Calculated properties

PET-MAD-S 1.6 (machine-learned potential) gives rhombohedral lithium gallium telluride (R3m, #160) (remark: doubtful: it includes the strain energy of another functional's geometry) a formation energy of -0.27 eV per atom. WC predicts that orthorhombic ordered Hf0.75Ti0.25O2 (Pmm2, #25) (remark: doubtful: it includes the strain energy of another functional's geometry) has a formation energy of -3.52 eV per atom. GGA-PBEsol predicts that orthorhombic GaAlSe3 (Pmn21, #31) has a formation energy of -0.55 eV per atom. PBE+D3(BJ) gives tetragonal Li2CuS2 (I-4, #82) (remark: doubtful: it includes the strain energy of another functional's geometry) a formation energy of -0.84 eV per atom.